SevenNet-l3i5 (machine-learned potential) predicts that a neutral missing Pb atom (site 4 of 4) in ordered PbS$_{0.125}$Se$_{0.875}$ (Pmmm, no. 47) (32-atom cell, from the pure elements) has an energy of formation of 1.50 eV.

r²SCAN+SOC gives a (1 1 0) slab of PdZn$_8$ (I4/mmm, no. 139) (11.5 Å film) an electronic DOS in a window of about ±0.2 eV centered on the Fermi energy of 0.277 states/eV per atom.

HSE gives Li$_2$MgNi$_3$H$_9$ (P-3m1, no. 164) an electronic DOS in a window of about ±0.4 eV centered on the Fermi energy of 0.106 states/eV per atom.

MS-PBEl predicts that Sr3SbO6 (R-3) has an electronic DOS in a window of about ±0.4 eV centered on the Fermi energy of 0.850 states/eV per atom.

HSE predicts that a neutral O interstitial in BiSeO3Cl (P212121) (24-atom cell, from the pure elements) has an energy of formation of 0.82 eV.

GGA-PBEsol predicts that VGa$_3$ (I4/mmm, no. 139) has a bulk modulus B of 130 GPa.

WC gives a (11-20) slab of ordered Ge$_{0.5}$Si$_{2.5}$C (P3m1, no. 156) (5.0 Å film) a work function of 5.02 eV.

mBEEF predicts that a neutral missing Ir atom in Ir$_3$Si$_7$ (Im-3m, no. 229) (40-atom cell, Ir-rich) (remark: doubtful: it includes the strain energy of another functional's geometry) has an energy of formation of 5.71 eV.

TASK gives NbMoSe3Te (Imm2) an electronic DOS in a window of about ±0.4 eV centered on the Fermi energy of 0.448 states/eV per atom.

r²SCAN+SOC gives Pb replacing Ga (12-fold site) in La$_3$Ga$_3$Al$_8$ (Immm, no. 71) (1 in 9) an electronic DOS in a window of about ±0.4 eV centered on the Fermi energy of 0.341 states/eV per atom.

HSEsol gives a (0 1 0) slab of MgPb$_2$Sn$_2$Se$_5$ (Imm2, no. 44) (12.0 Å film) an ionization potential of 4.55 eV.

HISS predicts that a sheet of ordered In$_{0.5}$Al$_{0.5}$Cl$_3$ (C2, no. 5) (1 layer) has a calculated direct band gap of 6.206 eV.

r²SCAN gives Zn$_2$SnS$_4$ (P-42m, no. 111) a calculated band gap of 1.66 eV.

HSE gives the (11-20) surface of Ti2AgCu3 (P3m1) (5.4 Å film) a work function of 3.53 eV.

DD-RSH-CAM predicts that P replacing O (site 2 of 3) in LaBiAl$_2$O$_6$ (Imm2, no. 44) (4.17% P) has a total spin magnetic moment of the cell of 1 Bohr magnetons and a max. atomic spin moment m$_s$ of 0.234 Bohr magnetons.

HSE predicts that P substituting for S (site 2 of 2) in Cd2Zn2S3Se (Amm2) (1 in 12) (remark: doubtful: it includes the strain energy of another functional's geometry) has a substitution energy of 2.80 eV.

r²SCAN gives a (1 0 0) slab of ScZr$_2$Ni$_2$ (P4/mbm, no. 127) (7.3 Å film) a calculated band gap of 0.00 eV.

PBE0 predicts that Hg$_4$SrZn$_3$O$_8$ (R-3m, no. 166) has a calculated band gap of 3.25 eV.

r²SCAN predicts that a (1 0 0) slab of MnCu$_2$Zn$_6$ (C2/m, no. 12) (10.5 Å film) (remark: not the ground state) has a calculated band gap of 0.00 eV.

HSE predicts that the (101) surface of W3B2 (P4/mbm) (9.7 Å film) (remark: doubtful: it includes the strain energy of another functional's geometry) has a γ$_{surf}$ of 3.64 J m-2.

MS0 predicts that NdPdGe$_2$ (Cmcm, no. 63) has a total magnetic moment per atom of 0.80 μ_B/atom.

r²SCAN gives RuB (P6$_3$/mmc, no. 194) a cell length a of 2.855 Å, a c-axis length of 5.744 Å, a calculated density of 9.164 g/cm³, a mean distance to the closest neighbouring atom of 2.186 Å and a min. internuclear distance of 2.186 Å.

optPBE-vdW predicts that a (1 1 0) slab of Mn$_2$CoSn (F-43m, no. 216) (8.4 Å film) (remark: doubtful: it includes the strain energy of another functional's geometry) has a γ$_{surf}$ of 1.44 J m-2.

optB88-vdW gives neutral antisite Ir on the Ta sublattice in LaTa$_2$Ir$_2$ (I4/mmm, no. 139) (25-atom cell) an electronic DOS in a window of about ±0.4 eV centered on the Fermi energy of 0.710 states/eV per atom.

HSE gives a (1 1 0) slab of chalcopyrite Ga$_{0.5}$Al$_{0.5}$As (18.0 Å film) a calculated direct band gap of 2.042 eV.

HSE predicts that a neutral missing O atom in Ti$_5$O (C2/c, no. 15) (36-atom cell) has an electronic DOS in a window of about ±0.4 eV centered on the Fermi energy of 0.525 states/eV per atom.

r²SCAN+SOC predicts that a (1 0 0) slab of Au$_8$Zn$_2$Sn (C2/m, no. 12) (21.2 Å film) has a work function of 4.89 eV.

r²SCAN predicts that a neutral missing In atom (site 2 of 3) in In$_5$Sn$_3$ (P4/mmm, no. 123) (32-atom cell) has a mean outward relaxation of the nearest neighbours around the defect of -0.119 Å and a greatest distance moved by any host atom of 0.422 Å.

PET-MAD-S 1.6 (machine-learned potential) predicts that LiRhSe2 (P-3m1) has a Hill-averaged shear modulus G$_H$ of 34.65 GPa, an E$_{VRH}$ of 88.03 GPa, a stiffness matrix element C11 of 140.9 GPa, a stiffness matrix element C12 of 47.75 GPa, a stiffness matrix element C13 of 39.27 GPa and a stiffness matrix element C33 of 73.08 GPa.

HSE predicts that CoCuAl (I4mm) has a calculated band gap of 0.00 eV.

GGA-PBEsol predicts that SrPdGa (P-62m, no. 189) has an electronic DOS in a window of about ±0.4 eV centered on the Fermi energy of 0.518 states/eV per atom.

GGA-PBEsol predicts that P substituting for Si in HfSiC2 (P-4m2) (1 in 8) has a substitution energy of 0.89 eV.